First-principles data

Task: estimate the DFT-PBEsol result for PbSrLi2As2 [P-3m1, No. 164].
Answer: B_0 46 GPa

Q: What does rVV10 give for TiCu2Cl6 [R3, No. 146]?
A: The B_0 is 21 GPa.

Q: What does DFT-PBEsol give for Sc4Sb3As [Pm-3m, No. 221]?
A: The B_0 is 75 GPa.

Q: What does PET-OMat-S (machine-learned potential) give for RhZrAs [F-43m, No. 216]?
A: The B_0 is 143 GPa.

Q: What does rVV10 give for SiGe3S4 [Cm, No. 8]?
A: The B_0 is 29 GPa.

Task: estimate the SevenNet-l3i5+D3(BJ) (machine-learned potential) result for CdMgGe2P3As [P1, No. 1].
Answer: B_0 68 GPa

Task: estimate the DFT-PBEsol result for In4Ga2N3As3 [P3m1].
Answer: B_0 82 GPa

Task: estimate the rVV10 result for ZnCuI3Br [P1, No. 1].
Answer: B_0 14 GPa

Task: estimate the DFT-HSE06 result for InB3P3Sb [P3m1, No. 156].
Answer: B_0 109 GPa

Q: What does DFT-HSE06 give for Mg4Sc4ZnNi [Cmmm]?
A: The B_0 is 57 GPa.

Q: What does DFT-PBEsol give for Mo3SnSe8 [R-3, No. 148]?
A: The B_0 is 96 GPa.

Q: What does SevenNet-0 (machine-learned potential) give for PbZrSr2O6 [Pm, No. 6]?
A: The B_0 is 56 GPa.